orthorhombic Cu₂CdGeS₂Te₂ (Fmm2) was studied in r²SCAN, where its volume equals 24.0 Å³ per atom. Within r2SCAN+D3(BJ)-ATM, monoclinic Mg₂SnGe₂O₈ (C2/m) is found to have a one-third of the trace of the high-frequency dielectric tensor of 3.374 and a n∞ (orientational average) of 1.837. Within MS-B86bl, trigonal Hf₆C₂O (P-31m) is found to have a D(E) averaged from about 0.4 eV below to about 0.4 eV above EF of 0.707 states/eV per atom. tetragonal HfZr₂Al (I4/mmm) was studied in HSE, where its D(E) averaged from about 0.2 eV below to about 0.2 eV above EF equals 0.644 states/eV per atom and its ⟨vF⟩ equals 4.196 10⁵ m/s.